Computed values

WCl5 on hydroxyl-covered wurtzite ZnO(0001), bridging OH density 5.6 nm⁻², adsorbed without dissociation, 0.92/nm² / r2SCAN+rVV10 (remark: not checked against measurements; the slab has an unscreened polarization field; at best metastable, as a reacted form is lower in r2SCAN+rVV10; a bond of the surface opens) / E_ads (negative for stable adsorption) -4.66 eV
ligand redistribution TaH(CH3)3Cl(g) + SiH4(g) → TaH2(CH3)3(g) + SiH3Cl(g) / transition-state theory with Eckart tunneling on CCSD(T)//ωB97X-D3(BJ) (remark: not checked against measurements; its basis overbinds saddles with such heavy atoms, so the barrier is probably too low) / base-10 logarithm of the limiting high-pressure rate constant k_∞ in cm³ molecule⁻¹ s⁻¹ at 100 °C -26.6 / base-10 logarithm of the limiting high-pressure rate constant k_∞ in cm³ molecule⁻¹ s⁻¹ at 200 °C -23.9 / base-10 logarithm of the limiting high-pressure rate constant k_∞ in cm³ molecule⁻¹ s⁻¹ at 300 °C -22.0 / base-10 logarithm of the limiting high-pressure rate constant k_∞ in cm³ molecule⁻¹ s⁻¹ at 400 °C -20.7
freestanding rutile-type TiO2 (P42/mnm) nanosheet with (110) faces and a thickness of 6 cation layers, 2×1 cell with bare faces: 2 Sm substituted for Ti, 1 V_O, 38 Å² cell, dopant layer = 2nd cation layer from the surface / r2SCAN+rVV10 (remark: not checked against measurements) / solution energy (taking up bixbyite Sm2O3 and giving off rutile TiO2) 0.543 eV per Sm / doping-induced change in the vacuum level difference (dopant-side surface minus opposite surface) 0.28 eV
amorphous In-Ga-Zn-O (In:Ga:Zn = 1:3:6), Zn atom (neighbours O at 1.81, 1.89 and 2.01 Å; nearest metal Zn at 2.70 Å; 2.38 Å from the defect) at an O vacancy (charge +2; the missing O was bonded to 4 Zn; nearest metals Zn at 2.4 Å, Zn at 2.8 Å, Zn at 3.0 Å, Zn at 3.1 Å and Ga at 3.6 Å) / DFT (r2SCAN) (remark: not checked against measurements; a learned potential made the glass; includes a lasting rearrangement of the glass; without the cell's charged background, about 0.2 eV higher per unit of positive charge; with the core hole its sign may differ) / ΔE_B(Zn 1s, initial state) with respect to the pristine-film Zn average 1.48 eV / defect-induced initial-state shift in the Zn 1s binding energy of the same atom 1.03 eV
amorphous In-Ga-Zn-O (In:Ga:Zn = 2:1:2), Zn atom (bonded to 4 O at 1.85 to 2.08 Å), undefected host, quenched structure no. 5 / r2SCAN with semicore states (remark: such values missed their lab check; a learned potential made the glass) / ⁶⁷Zn quadrupole coupling constant (C_Q) -30.3 MHz
Si42C10O64 model of amorphous silicon oxycarbide containing 9 at.% carbon and no hydrogen, reaction Si-O + HBr → Si-Br + H-O of one molecule with one Si-O bond, mean value for 3 representative bonds / r2SCAN on r2SCAN+rVV10 geometries (remark: barely checked against measurements; the glass is a bond-switching model; probably about 0.2 eV too low, to judge by coupled cluster on molecules; at some sites the attacked bond doesn't fully break) / TS energy (relative to the isolated molecule and bare glass) 2.23 eV / reaction barrier measured from the molecule's most stable state beside the bond 2.36 eV
SiO2(101) surface in the α-cristobalite phase with a silanol number of 4.9 OH/nm² (single silanols), etch step (*O)SiCl3 + HCl(g) + H2O(g) → *OH + H2O(g) + SiCl4(g) (HCl breaking the last Si-O back bond, with H2O as the proton's relay; once the site has reacted with 2 HCl), 1.63 nm² surface cell / r2SCAN+rVV10 (remark: this method missed its lab check on barriers; a higher saddle may lie on the way; a proton is already shared or passed in the adsorbed state; other bonds change too; the saddle covers only a later part of the step; the saddle covers only part of the step) / ΔE‡ relative to the adsorbed reactants 2.12 eV / effective barrier (largest energy rise from an earlier to a later state along the pathway, including desorption) 2.12 eV
Zr in P63/mmc, in shear on (0001) along [2-1-10], other stresses relaxed / DFT (r2SCAN) / shear modulus G at small strain 34 GPa
bare NiSi (010) substrate (Pnma axes, b < a, c), surface Ni atom (bonded to 4 Si, and to 2 C of the adsorbate; 0.2 Å above the adsorbate-free surface's top heavy atom) beside reacted Pt(MeCp)Me3 (split into C2H6Pt (on Ni and Si), C6H7 (on Ni and Si) and CH3 (on Si)), adsorbed at a surface density of 0.89 × 10¹⁴ per cm² / r2SCAN ΔSCF on r2SCAN+rVV10 geometries (remark: its lab check passed, but had no case like this; the thin slab distorts; the surface is metastable, as it has a lower form; other products may be lower) / ΔBE(Ni 2p3/2) vs. the substrate peak -0.74 eV / Ni 2p3/2 CLS in the initial-state approximation, relative to the substrate peak -0.72 eV / core-hole screening contribution to the Ni 2p3/2 BE shift relative to the substrate signal -0.02 eV
monoclinic ZrO2 in P21/c, Hf on Zr's site next to Mg on Zr's site, charge -1, spin 1/2, about C1 symmetry, nucleus: Zr with 7 O at 2.05 to 2.26 Å, 4.73 Å from the atom with the most spin / DD-PBE0 on HSE06 geometries (remark: this charge is never the stable one) / e²qQ/h (⁹¹Zr) -25.3 MHz / net unpaired spin inside the atomic Voronoi polyhedron 0.001 electrons
zinc-blende gallium phosphide in F-43m, Va_{Ga}–Mg_{Ga} pair, most stable configuration of each charge state / DD-r2SCAN (remark: the pair may not be bound; not checked against measurements) / ΔV_rel (q = -4, E_F = E_V) -2.5 Å³ / relaxation volume in charge state -4 with the Fermi level at the conduction band minimum 8.9 Å³ / (dE_f/dε_∥)_min over orientations, (001) biaxial strain, tension positive, q = -4, E_F = E_VBM 9 meV/% / biaxial strain coefficient of the defect formation energy ((001) plane, tensile positive), highest value over all orientations, charge state -4, Fermi energy at the valence-band edge 31 meV/% / strain derivative of the defect formation energy for uniaxial stress along [110] (tensile strain positive), charge state -4, E_F at the VBM, minimum over defect orientations 3 meV/% / upper limit over orientations of the formation energy vs. tensile strain slope, uniaxial stress along [110], charge -4, Fermi energy at the valence band edge 20 meV/%
S-adsorbed Ir(100) (θ = 3.4 S/nm², initially adsorbate-free surface), reaction 1/2 S2(g) → S(surface), 1.18 nm² surface cell / r2SCAN+rVV10 (remark: this method missed its lab check) / coverage-averaged reaction energy, 0 → this coverage -3.85 eV / interval-averaged reaction energy (coverage from 0.9/nm² to the current coverage) -3.86 eV
beta-Ga2O3 in C2/m, Be on Ga's site next to Ca on Ga's site, charge -1, spin 1/2, on the Ga site with 4 O at a mean 1.84 Å and the Ga site with 6 O at a mean 2.00 Å, about C1 symmetry, nucleus: Ga with 6 O at 1.92 to 2.08 Å, 4.0 Å from the atom with the most spin / DD-PBE0 on HSE06 geometries / e²qQ/h for ⁶⁹Ga 10.5 MHz / net unpaired spin inside the atomic Voronoi polyhedron 0.000 electrons
a free-standing (-111) film of 6 cation layers cut from monoclinic (P21/c) ZrO2, bare, doped with 1 Mg for Zr and 1 O vacancy per 44 Å² cell, dopants in the outermost cation layer / r2SCAN+rVV10 (remark: not checked against measurements; the k-mesh can miss a band edge) / ionization energy of the surface near the dopants 6.60 eV / energy from the valence band maximum to the vacuum level at the far face 6.85 eV / electron affinity of the surface near the dopants 2.70 eV / far-side electron affinity 2.94 eV / computed band gap (counting any surface states) 3.9 eV
TS1 (InF2(H2O)-NHIn(OH)2(H2O) + HCl, In–N cleavage, InN cluster model, aq.), 3 further explicit waters, etchant at 1 mol/L, its parts already together, a path on which the metal first binds the new group; at this point: In-Cl forms / B3LYP-D4/C-PCM / r(In–N_leaving) 2.171 Å / imaginary frequency magnitude 43 cm^-1 / length of the forming In–Cl bond 2.905 Å / angle between the incoming and leaving groups at the reaction center 83 °
the intermediate in the aqueous oxidation of the Ga-As bond of GaCl2(H2O)-AsH2 (a cluster model of GaAs) by Br2, 3 further explicit waters, etchant at 1 mol/L, multistep oxidation; at this point: with the bond whole and no new group other than water on the metal after the oxidant has split / B3LYP-D4/C-PCM / r(Ga–As_leaving) 2.822 Å
aqueous reaction in which H2O2 combined with HCl oxidizes the silicon–silicon bond of SiH(SiH3)F-SiH3 (a molecular model of silicon), 3 more explicit waters, c(etchant) = 1 mol/L, etchant preassembled, oxidation in multiple steps / ωB97M-V/SMD//B3LYP-D4 (remark: this method missed its lab check) / electronic part (gas phase) of the Gibbs activation barrier at 25 °C 87.2 kJ mol⁻¹ / implicit solvation contribution to the free energy barrier at 25 °C -45.5 kJ mol⁻¹ / ΔZPVE term in ΔG‡ (25 °C) 2.4 kJ mol⁻¹ / thermal enthalpy part of the Gibbs energy barrier at 25 °C -0.3 kJ mol⁻¹ / entropic barrier −TΔS‡ at 25 °C 53.3 kJ mol⁻¹
amorphous In-Zn oxide (In:Zn = 1:5), O atom (of a hydroxyl; neighbours Zn at 1.95 Å (which has 4 O), Zn at 2.07 Å (4 O), Zn at 2.17 Å (4 O); H at 1.011 Å; 1.01 Å from the defect) at interstitial H (charge +1; as a hydroxyl; nearest metals Zn at 2.3 Å, Zn at 2.4 Å, Zn at 2.8 Å, Zn at 2.8 Å and Zn at 2.8 Å) / HSE06 on r2SCAN geometries (remark: such values missed their lab check; a learned potential made the glass) / NQCC C_Q for ¹⁷O -4.07 MHz / EFG asymmetry parameter η 0.59
cubic beryllium telluride in F-43m, ISF lying in the (111) plane / HSE06 on r2SCAN geometries / fault energy per unit area 27.4 mJ/m²
amorphous In-Ga-Zn oxide (In:Ga:Zn = 3:1:1), Zn atom (bonded to 4 O; 3.43 Å from the defect) at an O vacancy with one H 2.1 Å away (charge -1; as H on metal; the missing O was bonded to 1 In and 3 Zn; the metals nearest to the vacant site are Zn at 1.6 Å, Zn at 1.9 Å, In at 2.0 Å, Zn at 2.7 Å and Zn at 3.3 Å) / DFT (r2SCAN) (remark: such values missed their lab check; a learned potential made the glass; it may ionize in a larger cell; metals trap two of the electrons, and in HSE06 such forms are almost never as stable as charge +1) / ⁶⁷Zn quadrupole coupling constant (C_Q) 45.4 MHz / EFG asymmetry parameter η 0.18
clean Ta(110), ordered monolayer of the phosphonic acid C4H11O3P (R-PO(OH)2 → RPO3* + H2, R = butyl), packing density 4.35 molecules/nm², 1 per supercell / r2SCAN+rVV10 on rev-vdW-DF2 geometries (remark: not checked against measurements) / average reaction energy per adsorbate (uncoated surface and gas as reference, negative = favourable) -4.40 eV / work function of the unfunctionalized surface 5.01 eV
F_O in amorphous In-Ga-Zn-O (In:Ga:Zn = 1:4:1), O site with O–Ga bonds of 1.81, 1.93 and 1.94 Å before defect formation, ε_F at the CBM, μ = ½E(F2) and ½E(O2) / DD-PBE0 (remark: a learned potential made the glass; not checked against measurements; one site in one model) / formation energy in charge state +1 0.17 eV
clean GaAs(110), C atom (bonded to 3 H and Ga; C-Ga 1.96 Å) of intact adsorbed GaMe3, adsorbed at a surface density of 0.74 × 10¹⁴ per cm² / HSE06 ΔSCF on r2SCAN+rVV10 geometries (remark: not checked against measurements; at best metastable, as a reacted form is lower) / shift in carbon 1s binding energy from that of carbon bonded to 3 H and Ga in trimethylgallium vapour -1.45 eV
α-Al2O3 in R-3c, interstitial Pt, net spin 1 μB at charge -1 and 0 μB at charge -2, in a metastable form at charge -2 / hybrid DFT (HSE06) (remark: one charge is never the lowest (negative U); such values missed their lab check) / PL band width W(0 K) for hole capture by the -2 state 0.58 eV
interstitial oxygen close to the interface of m-HfO2(001) with amorphous SiO2, 2.1 Å into the monoclinic HfO2 from interface 1, bonded to 1 O at charge +2, bonded to 1 Hf + 2 Si at charge -2 / DFT (r2SCAN) (remark: one site in one model; a metastable level in HSE06; includes a wider rearrangement of the stack; the defect moves or rebonds away from this site; its depth differs with its charge; the same calculation in HSE06 missed its lab check) / (+2/+1) charge transition level above the VBM of monoclinic HfO2 1.51 eV
interstitial O near the interface of amorphous HfO2 on amorphous InGaZnO4, 5.5 Å into the amorphous HfO2 from interface 2, bonded to 2 Hf + 1 O at charge +2, bonded to 3 Hf at charge -2 / DFT (r2SCAN) (remark: one site in one model; the glass itself may hold the carrier; the defect moves or rebonds away from this site; not converged with the cell's size; the same calculation in HSE06 missed its lab check) / E(0/-2) − E_V, with E_V of amorphous InGaZnO4 1.19 eV
the reactant complex of the gas-phase oxidative addition IrCp + HCl → IrHCpCl, triplet / ωB97X-D3(BJ) / Cl–H separation for the bond that undergoes scission in the reaction 1.29 Å / Cl-H MBO (bond broken on reaction) 0.94 / iridium–chlorine distance for the bond that the reaction forms 2.36 Å / Mayer bond order of the Ir–Cl bond formed in the reaction 0.50 / iridium–hydrogen distance for the bond that the reaction forms 3.00 Å / Mayer bond order of the Ir–H bond formed in the reaction 0.00
SnO2 in the amorphous state, one Kr atom, at one cell's bottleneck, in a ring of 6 Sn and 6 O atoms, centred 1.59 Å from the nearest atom of the undisturbed glass, closest contact Kr to O 2.48 Å, at the transition state / r2SCAN+rVV10 (remark: a learned potential made the glass; bonds of the glass change; a lower path may be missing) / rigid-host harmonic ω_max of the guest 220 cm^-1 / harmonic wavenumber ν̃ of the 2nd highest guest mode in a rigid glass matrix 180 cm^-1
the aqueous cleavage of the Si-Si bond of SiH3-SiH3 (a cluster model of silicon) by HF2⁻, 1 further explicit water, etchant at 1 mol/L, associative path / ωB97M-V/SMD//B3LYP-D4 (remark: this method missed its lab check; the change with temperature is unreliable; with so few waters the barrier may be far off) / overall free-energy barrier ΔG‡ (80 °C, largest climb from the reactants or any earlier minimum) 103.0 kJ mol⁻¹ / lg(k/s⁻¹) per bond from Eyring theory at 80 °C and c(etchant) = 1 mol/L -2.4
amorphous GaZnO_x (Ga/Zn = 1/2), O atom (bonded to 1 Ga and 3 Zn; 3.78 Å from the defect) at an O vacancy holding two H (charge +2; as one H on metal and a hydroxyl; the missing O was bonded to 2 Ga and 1 Zn; nearest metals Ga at 1.9 Å, Ga at 1.9 Å, Ga at 2.9 Å, Zn at 3.0 Å and Zn at 3.3 Å) / LAK on r2SCAN geometries (remark: such values missed their lab check; a learned potential made the glass) / NQCC C_Q for ¹⁷O 2.77 MHz
orthorhombic iridium monosilicide in Pnma, S hopping between interstitial positions, via kick-out of Si by S, along [010], the slowest diffusion direction / PBEsol + harmonic transition-state theory on rescaled r2SCAN geometries and vibrations (remark: not checked against measurements; one saddle of the network is mostly a move of host atoms, with an assumed prefactor; most of the impurity would be trapped at vacancies, so a measured diffusivity would be lower) / log₁₀[D(100 °C)/(m² s⁻¹)] -28.8 / log₁₀[D(400 °C)/(m² s⁻¹)] -18.7 / log₁₀[D(800 °C)/(m² s⁻¹)] -14.2 / diffusion E_a (local Arrhenius slope, 400 °C) 1.67 eV / base-10 logarithm of the Arrhenius prefactor for diffusion in m²/s at 400 °C -6.3
cubic ordered Mg0.125Zn0.875Se in F-43m, Sc_{Zn}, at the 4b lattice site of an ordered alloy, with 4 selenium neighbours averaging 2.47 Å from the site, grown to favour this defect most, with scandium at a chemical potential of -2.4 eV and zinc at 0 eV, taking the pure elements as zero / r2SCAN with HSE06 band edges + a polaron self-interaction correction (remark: not checked against measurements) / charge-state 0 formation energy (E_F at the VB maximum) 1.61 eV